First-principles data

diamond cubic Si (Fd-3m), S on Si's site next to interstitial F, charge 0, spin 1/2, about Cs symmetry, nucleus: S with 3 Si at 2.31 Å and 1 F at 2.47 Å, part of the defect, 2.31 Å from the atom with the most spin; DFT-HSE06 (remark: probably depends on the cell's size; sensitive to the k-mesh; the isotropic part lacks core polarization); isotropic ³³S hyperfine constant: 104 MHz; anisotropic ³³S hyperfine parameter b (A∥ = a + 2b): 3.50 MHz
baddeleyite-type hafnium dioxide, S–Sc complex (S(O)–Sc(Hf)), charge 0, spin 1/2, on the O site with 3 Hf at a mean 2.08 Å, about C1 symmetry, nucleus: S with 2 O at 2.35 to 2.62 Å, 1 Sc at 2.41 Å and 3 Hf at 2.44 to 2.85 Å, part of the defect and with the most spin; r2SCAN on HSE06 geometries (remark: this charge is never the stable one; the isotropic part lacks core polarization); isotropic ³³S hyperfine constant: 55.6 MHz; anisotropic ³³S hyperfine parameter b (A∥ = a + 2b): 55.7 MHz